First-principles data

[r²SCAN] alpha-Al2O3 (space group R-3c), interstitial N, charge -1, C1 symmetry, atom: the defect's N, with 1 O and 3 Al as neighbours: on-site force constant along the stiffest axis (all other atoms fixed) = 31.9 eV/Å², self-force constant along the middle principal axis with the rest of the lattice frozen = 29.2 eV/Å², on-site force constant along the softest direction (all other atoms fixed) = 16.4 eV/Å²
[r²SCAN] ordered Hf0.5Zr0.5O2 (space group Pc, #7), oxygen vacancy paired with aluminum at the hafnium position, polar orthorhombic phase, alternating Hf/Zr (001) layers, charge state +1, O site coordinated by 2 Hf (2.04–2.13 Å) and 1 Zr (2.17 Å) (remark: such values missed their lab check): O 1s E_B(defective) − E_B(pristine) in the initial-state picture for an atom 5.0 Å from the defect centre = 0.35 eV, O 1s E_B(defective) − E_B(pristine) in the initial-state picture for an atom 5.1 Å from the defect centre = 0.40 eV
[r2SCAN+rVV10] Hf0.5Zr0.5O2:Ti (Pca2₁, Ti on 6.25% of cation sites), uniform switching through the tetragonal structure, (111) film, ε_biax = -3%, one quasirandom Hf15Zr15Ti2O64 cell: V‡ per cation site = 32.85 Å³, theoretical bandgap (at the transition state) = 3.33 eV
[LDA] layered hexagonal Al0.75Sc0.25N doped with 8.33 cat% Y, held flat, 0% biaxial strain relative to the wurtzite phase's (0001) plane, one Al32Sc12Y4N48 SQS cell (remark: not checked against measurements): energy referenced to the wurtzite film = 228.7 meV per formula unit
[r2SCAN molecular dynamics] SiC (silicon carbide) (space group P63mc, #186), struck Si lattice atom, 4H, one of the inequivalent sites, 4 bonds to C, 192-atom cell, T = 0 K, recoil ~3° off [10-10], 17° off the vector to a bonded neighbor, impact parameter b = 0.5 Å for C lying 1.8 Å ahead: maximum excursion d_max of the primary knock-on atom (PKA) following a recoil of 11.9 eV = 0.90 angstrom, maximum excursion d_max of the primary knock-on atom (PKA) following a recoil of 17.2 eV = 1.27 angstrom, maximum excursion d_max of the primary knock-on atom (PKA) following a recoil of 20.6 eV = 1.34 angstrom, maximum excursion d_max of the primary knock-on atom (PKA) following a recoil of 22.6 eV = 1.45 angstrom, maximum excursion d_max of the primary knock-on atom (PKA) following a recoil of 24.8 eV = 1.59 angstrom, maximum excursion d_max of the primary knock-on atom (PKA) following a recoil of 27.1 eV = 1.76 angstrom
[r2SCAN+rVV10 on rescaled rev-vdW-DF2 geometries] Ni in place of one Al atom 2.4 Å below the Al(111) surface (remark: the same calculation in rev-vdW-DF2 missed its lab check on pure metals): energy of substituting an atom from ferromagnetic solid nickel for aluminum, with the removed atom going to solid aluminum = -0.64 eV, segregation energy E_seg with respect to the same type of site at a depth of 4.7 Å (negative if this site is favoured) = 0.04 eV
[RPBE//rev-vdW-DF2] reaction Zn(Me-amd)(C2H5)* → Zn(C2H5)* + Me-amd* on Cu(111), Me-amd: N,N'-dimethylacetamidinate (remark: no saddle, as the path falls straight to the products; a reactant or product has no intact minimum): apparent barrier along the proposed path, referenced to the gas-phase reactant = -0.04 eV
[r2SCAN with HSE06 band edges] cubic aluminum phosphide, chromium in an interstitial position, chemical potentials referenced to the elemental phases (remark: a lower state may be missing; not checked against measurements): energy of defect formation with the Fermi level at the gap centre = 1.28 eV, defect charge state q (E_F at midgap) = 1 e
[PBEsol] naldrettite (Pd2Sb), r2SCAN-relaxed structure, a < c < b: ballistic-limit conductance per cross-sectional area, current crossing the (111) plane = 0.281 ×10¹⁵ S/m²
[B2GP-PLYP-D3(BJ)//ωB97X-D3(BJ)] Cl⁻ production by DEA to gas-phase WCl5(OH2) with WCl4(OH2) as the neutral fragment (remark: not checked against measurements): E_th (thermochemical, 0 K) = -0.72 eV
[HSE06 (partly with r2SCAN force constants) + T-matrix and Boltzmann transport] diamond cubic Si (space group Fd-3m), interstitial Fe, charge +1, 3 unpaired electrons, no free-carrier scattering, 1e20 defects/cm³ (remark: the same calculation in r2SCAN missed its lab check on dopants that give free carriers; leaves out scattering by the defect's spin or reorientation; rough, as its electronic state depends on the k-points): lattice thermal conductivity at 300 K with a boundary scattering length of 20 nm = 13.4 W m⁻¹ K⁻¹, lattice thermal conductivity at 300 K with a boundary scattering length of 100 nm = 25.3 W m⁻¹ K⁻¹, lattice thermal conductivity at 300 K with a boundary scattering length of 1000 nm = 39.6 W m⁻¹ K⁻¹
[B3LYP-D4/C-PCM] aqueous SiF-Si at a corner of a ten-atom cage cut from silicon and capped with H, as on a (111) face, initial state, bond at the dash not yet attacked: Si–Si distance to the leaving group = 2.349 angstrom
[CCSD(T)//ωB97X-D3(BJ)] gaseous SiI, name: iodosilylidyne radical (remark: not checked against measurements): vertical IP = 7.22 eV, EA (vertical) = 1.30 eV, adiabatic electron affinity E_ea = 1.51 eV, vertical detachment energy (VDE) of the anion = 1.60 eV
[r2SCAN+rVV10] non-polar orthorhombic (Pbcn) HfO2 with Y on 6.25% of the cation sites, compensating vacancies on 1.56% of the O sites and uncompensated vacancies on 1.56% of the O sites, stress-free, one quasi-random Hf30Y2O62 cell (remark: an electronic state is unsure): volume per cation = 36.49 Å³
[r2SCAN on r2SCAN+rVV10 geometries] Pca2_1 ZrO2 (011) slab in vacuum (12 cation layers), P along c, 1 F⁻ adsorbed on the P+ surface and 1 F substituting for O on the P− surface per 38 Å² (remark: not checked against measurements; rough, as the bare film leaves this phase): reaction energy per pair of surface charges added to the bare film, consuming HF and releasing H2O (negative = favorable) = -2.267 eV
[rev-vdW-DF2] the reaction 3 IrF6(g) + 19/2 SiH3N(CH3)2(g) → Ir3Si5(s) + 9/2 SiF4(g) + 19/2 HN(CH3)2(g) + 19/2 H2(g) (remark: this method missed its lab check, putting depositions too far uphill): electronic energy of reaction = -44.39 eV, Gibbs reaction energy at 200 °C, all gases at 1 bar each = -49.68 eV, Gibbs reaction energy at 300 °C, all gases at 1 bar each = -50.84 eV, Gibbs reaction energy at 400 °C, all gases at 1 bar each = -51.99 eV
[rev-vdW-DF2] pristine Mo(110), ordered monolayer of the carboxylic acid C11H5F17O2 (R-COOH → RCOO* + ½ H2, R = 1H,1H,2H,2H-perfluorodecyl), 2.86 molecules/nm², 1 per cell (remark: not checked against measurements; a carboxylate has bent over, and binds through its carbon too): average reaction energy per adsorbate (uncoated surface and gas as reference, negative = favourable) = -2.92 eV, areal reaction energy ΔE/A (uncoated surface and gas as reference, ΔE < 0 favorable) = -8.3 eV/nm²
[harmonic transition-state theory on r2SCAN+rVV10//rev-vdW-DF2] Si2H6* decomposition to SiH3SiH2* and H* on the (111) face of rhodium carrying 1.9 acetylacetonate groups per square nanometer, 1.57 nm² cell, acac: acetylacetonate (remark: the same calculation in rev-vdW-DF2 missed its lab check on clean surfaces' barriers; any barrier to entering the layer is left out; the saddle is mainly another motion than the bond's breaking; the slab's lower magnetic state isn't used): log10 of the probability of reaction per impinging gas molecule at 300 °C, provided the layer does not block it = -4.8
[r2SCAN on HSE06 geometries] Si2N2O (disilicon dinitride oxide) (space group Cmc21, #36), nitrogen-on-oxygen antisite defect, charge +1, spin 1, about Cs symmetry, nucleus: N with 3 Si at 1.70 to 1.74 Å, 2.71 Å from the atom with the most spin, mean of 2 alike (remark: HSE06, which gave the structure, may spread the hole too far; in a test radical the isotropic part was over 25% off the all-electron value): isotropic ¹⁴N hfcc = 4.32 MHz, ¹⁴N anisotropic hyperfine constant b (A∥ = a + 2b) = 2.41 MHz
[LAK on r2SCAN geometries] amorphous In-Ga-Zn-O (In:Ga:Zn = 1:3:6), O atom (bonded to 1 In, 1 Ga and 2 Zn; 3.09 Å from the defect) at an O vacancy (charge 0; the missing O was bonded to 1 Ga and 3 Zn; nearest metals Zn at 1.5 Å, Zn at 1.6 Å, Zn at 1.9 Å, Ga at 2.6 Å and Zn at 3.1 Å) (remark: such values missed their lab check; a learned potential made the glass; includes a lasting rearrangement of the glass): ¹⁷O NMR quadrupolar coupling parameter C_Q = -1.64 MHz
[r2SCAN+rVV10//rev-vdW-DF2] SiH4 adsorbed on Sc/Si-terminated ScSi(010) (axes c < a < b) (remark: the same calculation in rev-vdW-DF2 missed its lab check): adsorption energy (negative values indicate binding) = -1.17 eV
[r²SCAN] AlN (wurtzite), Sb content 16.7% of cation sites, stress-free, Al40Sb8N48 SQS supercell, one configuration (remark: not checked against measurements): lattice parameter a = 3.192 angstrom, cell length c = 5.139 angstrom
[HISS + one-dimensional multiphonon theory with HSE06 coupling] B4 zinc oxide, palladium at the zinc position, total spin moment of 2 μB in the 0 charge state and 1 μB in the -1 charge state (remark: other routes probably dominate; such values missed their lab check badly, and real capture can be far faster): direct MPE hole capture cross section at 300 K (initial charge -1) = 1.2e-24 cm²
[HSE06 (partly with r2SCAN force constants) + T-matrix and Boltzmann transport] wurtzite AlN (space group P63mc), Mn on Al's site, charge -1, 5 unpaired electrons, no free-carrier scattering, 1e20 defects/cm³, averaged over directions (remark: the same calculation in r2SCAN missed its lab check on dopants that give free carriers; the defect's scattering is probably a little low; leaves out scattering by the defect's spin or reorientation): 200 K lattice thermal conductivity = 267 W m⁻¹ K⁻¹, 400 K lattice thermal conductivity = 129 W m⁻¹ K⁻¹, 600 K lattice thermal conductivity = 88.6 W m⁻¹ K⁻¹